Experiment gives GaCuS2 (chalcopyrite, I-42d) a band gap of 2.48 eV (polycrystal, 300 K, direct, photoacoustic spectroscopy).
Q: What does PBEsol give for GaCuS2 (No. 40)?
A: The computed electronic band gap is 0.0 eV.

Q: What does PET-OMat-S (machine-learned potential) give for MoFe2B4 (Immm) (+1.5% biaxial strain in the (100) plane)?
A: The strain energy per atom is 6.713 meV per atom and the mean biaxial stress (tension positive) is 8.355 GPa.

Task: estimate the r2SCAN result for CuGeSb2S5 (No. 156) ((0001)-plane biaxial strain: +0.5%).
Answer: DOS within ~0.2 eV of EF 0.467 states/eV per atom

Q: What does PBE give for WGeO4 (No. 52) (remark: doubtful)?
A: The direction-averaged hole mass mh (harmonic mean) is 2.981 m0.